Compound; Case; Theory; Hirshfeld charge of the C atom with no attached H [e]
gaseous guan⁻; singlet, anion of: the neutral radical of the N,N'-diisopropyl-2-dimethylamidoguanidinato ligand; ωB97X-D3(BJ); 0.09